{"compound": "OH-terminated α-cristobalite SiO2(101) with 4.9 OH nm⁻² as single silanols", "system": "reaction O-Mg(C5H5)* + H2 → O-MgH* + CpH (co-reactant's ligand exchange; following O-H* + MgCp2 → O-Mg(C5H5)* + CpH; the grafted Mg is bonded to one O and one OH of the surface), 1.63 nm² cell", "method": "r2SCAN+rVV10", "theoretical thin-slab band gap including surface states after the reaction and removal of any gaseous product [eV]": 5.25}
{"compound": "rutile SnO2", "system": "point defect Co(Sn), net spin 1 μB at charge 0 and 2 μB at charge -1, in a metastable form at charge -1", "method": "DD-r2SCAN", "remark": "a lower electronic state was found", "transition level ε(1−/0) measured from the VBM [eV]": 1.79, "transition level ε(1−/0) measured down from the CBM [eV]": 2.20}
{"compound": "single Sc_Si defect 4.2 Å beneath the Si-terminated TaSi2(10-12) surface", "method": "rev-vdW-DF2", "remark": "this method missed its lab check on pure metals", "substitutional energy of Sc at the Si site (μ_Sc and μ_Si from the pure solids) [eV]": 1.25}
{"compound": "Mo3Si", "space_group": "Pm-3n", "system": "interstitial S, under 1 bar of S2, if no compound forms", "method": "RPBE on rescaled r2SCAN geometries", "remark": "not checked against measurements", "base-10 logarithm of the solid solubility of sulfur at 100 °C in atoms per matrix atom": -71.7, "base-10 logarithm of the solid solubility of sulfur at 400 °C in atoms per matrix atom": -41.7, "base-10 logarithm of the solid solubility of sulfur at 800 °C in atoms per matrix atom": -27.7}
{"compound": "interphase-boundary diffusion of N along coincidence-matched Mo(110)/Ti-terminated TiN(111)", "system": "matched at 14:13 surface cells, rotated by 0.8°, TiN strained by 0.2% and -2.7%", "method": "PBEsol", "remark": "the same calculation in r2SCAN missed its lab check; an idealized interface", "activation enthalpy of diffusion in the [-111] direction, including any defect formation enthalpy [eV]": 2.24, "activation enthalpy of diffusion in the [1-12] direction, including any defect formation enthalpy [eV]": 2.24, "activation energy in the easiest direction minus the bulk value [eV]": 1.45, "difference between grain-boundary and bulk activation energies plus segregation energy (lowest-barrier direction) [eV]": -1.30}
{"compound": "thermal ALD of CuAl on Al/Cu-terminated η2-CuAl(001) (axes b < c < a) from Cu(hfac)(cod), then Al(N(CH3)2)3, then H2", "system": "doses: 10 Pa for 2 s then 100 Pa for 10 s then 100 Pa for 10 s, with 5 s purges, cod: 1,5-cyclooctadiene, hfac: hexafluoroacetylacetonate", "method": "a mean-field microkinetic model on RPBE//rev-vdW-DF2 (worse than guessing on published processes)", "remark": "this model missed its lab check; the precursor already loosens a ligand as it lands; the model has no sink for the precursor's carbon, so any that stays limits growth; saturation is unsure, as dense layers rebuild the surface; no growth of CuAl, with solid C favoured; that may be false, as this functional puts deposition too far uphill; the co-reactant alone keeps depositing its own metal; not yet steady", "net number of Al atoms deposited per unit area per cycle at 400 °C [atoms/nm²]": 0.00, "net number of Cu atoms deposited per unit area per cycle at 400 °C [atoms/nm²]": 0.00}
{"compound": "monoclinic HfO2", "space_group": "P21/c", "system": "Nb on Hf's site next to interstitial H, net spin 0 μB at charge +2 and 1 μB at charge +1, in a metastable form at charge +1", "method": "HSE06", "remark": "the pair isn't bound at some charges; such values missed their lab check", "relaxation energy in charge state +2, from the equilibrium geometry of charge state +1 [eV]": 0.92, "Huang–Rhys factor in charge state +2, starting from the geometry of charge state +1": 15, "effective phonon energy at charge +2, +2/+1 configuration coordinate [meV]": 56, "relaxation energy in charge state +1, from the equilibrium geometry of charge state +2 [eV]": 0.92, "Huang–Rhys factor in charge state +1, starting from the geometry of charge state +2": 15, "effective phonon energy at charge +1, +2/+1 configuration coordinate [meV]": 55}
{"compound": "Al3 N4 Y1", "space_group": "Cm", "system": "point defect Gd(Al), an ordered alloy, on the 2a site with 4 N neighbours at a mean 1.96 Å", "method": "r2SCAN", "d_NN(Gd–N) at q = 0 [Å]": 2.24, "gadolinium displacement from the lattice site in the 0 charge state [Å]": 0.08}
{"compound": "ScF3(100) at its fivefold site", "system": "ligand transfer F* + Si(CH3)3(NMe2) → NMe2* + SiF(CH3)3, which hands NMe2 to a top Sc atom (originally bonded to 5 F), 1.62 nm² cell", "method": "ωB97M-V//r2SCAN+rVV10", "remark": "r2SCAN+rVV10 missed its lab check on barriers", "activation barrier relative to the adsorbed state [eV]": 1.94, "energy of the TS referenced to the separated reactants [eV]": 0.14, "activation energy of the reverse reaction, measured from the adsorbed products [eV]": 0.58}
{"compound": "N_As near the interface of Al2O3 on In0.5Ga0.5As(001) with As termination", "system": "3.8 Å into the In0.5Ga0.5As from interface 1, the upper As-terminated (001) face of In0.5Ga0.5As against Al2O3", "method": "r2SCAN", "remark": "one site in one model; shallow levels aren't counted", "charge state stable throughout the band gap of In0.5Ga0.5As [e]": 0.00}
{"compound": "C1 Si1", "space_group": "P63mc", "system": "P_C at the C core of the basal-plane 90° Shockley partial dislocation, 4H polytype, Burgers vector 1/3⟨1-100⟩, line along ⟨11-20⟩, glide plane (0001), core structure: glide set, with the single-period reconstruction, one defect per 12.3 Å of line", "method": "r2SCAN", "remark": "this method missed its lab check in Si; the clean core has a lower form, which was corrected for; the core shifts or is rebuilt, so it depends on the defects' spacing", "defect–dislocation interaction energy at defect charge q = +1, with attraction counted as positive [eV]": 1.76}
{"compound": "zincblende GaAs", "system": "nearest-neighbor Ga(As)–Zn(Ga) pair, in its lowest form at each charge", "method": "HSE06", "remark": "the spin is unsure", "P_min (q = +1, E_F at VBM), lowest principal value of the elastic dipole tensor P_ij (P > 0 for expansion) [eV]": 1.7, "intermediate principal value of the elastic dipole tensor (positive = expansive) for charge state +1, Fermi level at the VBM [eV]": 6.5, "elastic dipole tensor, max. principal value (q = +1, E_F at VBM, > 0 for expansion) [eV]": 6.5}
{"compound": "perfect crystal of fluorite NiSi2", "system": "pulled normal to (111) at 0 K with the lateral lattice held and no shear, in its smallest cell, which allows no slip, tension positive", "method": "RPBE", "σ_n at ε = 36% [GPa]": 24.3, "σ_n at ε = 39% [GPa]": 24.4, "σ_n at ε = 39.75% [GPa]": 24.4, "σ_n at ε = 40.5% [GPa]": 24.4, "σ_n at ε = 42% [GPa]": 24.3, "σ_n at ε = 45% [GPa]": 23.9}
{"compound": "the reaction Ru(cymene)(chd)* → Ru(cymene)* + chd* on Ru(10-11)", "system": "chd: 1,3-cyclohexadiene, cymene: p-cymene", "method": "harmonic transition-state theory on RPBE//rev-vdW-DF2", "remark": "the path may rise further; only an estimate, as no saddle converged; the reactant is unbound in this method, so this means little", "log10 of the forward rate constant in s⁻¹ at 200 °C": 2.2, "log10 of the forward rate constant in s⁻¹ at 300 °C": 4.1, "log10 of the forward rate constant in s⁻¹ at 400 °C": 5.4}
{"compound": "Si1 Ti1", "space_group": "Pnma", "system": "vacancy-mediated migration of antimony, on Si's site, paired with a vacancy of Si, axes b < c < a", "method": "RPBE on r2SCAN geometries", "remark": "not checked against measurements; activation energies built on it missed their lab check", "migration energy along [010] [eV]": 3.61, "E_m (3D), upper bound [eV]": 3.85, "highest saddle-point energy for solute jumps, relative to the most stable solute–vacancy pair [eV]": 0.42}
{"compound": "Cl⁻ + TiCl3·THF channel in gas-phase DEA to the adduct TiCl4·THF", "system": "thf: tetrahydrofuran", "method": "PBE0-D3(BJ)//ωB97X-D3(BJ)", "remark": "not checked against measurements", "thermochemical reaction threshold ΔE(0 K) [eV]": -0.47}